DFT results

According to r²SCAN, Ce₂Ni₃Os (R3̄m, No. 166) has a real dielectric function ε1(633 nm) of -3.9 and an optical dielectric constant (imaginary part, 633 nm) of 37.

At the r²SCAN level, CaLa₃Pd₈ (R3m, No. 160) shows an average imaginary part of the interband relative permittivity (800–2500 nm) of 39.

According to r2SCAN+rVV10, ordered Cs₀.₅Rb₀.₂₅K₀.₂₅I (P2/m, No. 10) has an electron DOS effective mass of 0.35 mₑ, a Nc at room temperature of 5.1e+18 cm^-3, a spacing of the two lowest CBs of 0.33 eV, a valence-band hole effective mass of 2.6 mₑ, a density-of-states mass md* for holes of 4.5 mₑ and an effective density of states in the valence band at room temperature of 2.4e+20 cm^-3.

According to r²SCAN, CeGdZn2As2O2 (P4mm) has an effective density of states in the valence band at room temperature of 5.8e+20 cm^-3, a spacing between the uppermost valence band and the next one of like spin of 0.82 eV and an energy distance to the opposite-spin VBM of 0.86 eV.

According to r2SCAN+rVV10, ordered BaTe₀.₅S₀.₅ (Pmmn, No. 59) has a mean atomic volume of 38 A^3/atom.

At the r2SCAN+rVV10 level, AmS₂I₂ (P1̄, No. 2) shows a mean atomic volume of 33 A^3/atom.

At the r2SCAN+U level, CaCoP2O7 (P-1) shows a P–O nearest-neighbor distance of 1.50 Å, a Co–O nearest-neighbor distance of 2.09 Å and a Ca–O nearest-neighbor distance of 2.30 Å.

According to r²SCAN, potassium calcium niobate (KCa₂Nb₃O₁₀) (P2₁/m, No. 11) has a volumetric mass density of 4.20 g/cm3.